Computed values

dangling bond on a Ga atom back-bonded to two Sb and one O, near the interface between Al2O3 and GaSb(001) terminated by Ga, 0.2 Å into the GaSb from interface 1, the upper cation-terminated (001) face of GaSb against Al2O3, total charge +1, reaction: Ga-H + H on an anion → bare Ga + H2 by HSE06 (remark: one path at one site in one model; not checked against measurements) => ΔE of the transition state vs. lone neutral DB, free H2 and one hole at E_VBM(GaSb) 0.16 eV, E_FS relative to isolated DB⁰ + H2(g) + h⁺ at the GaSb VBM -0.06 eV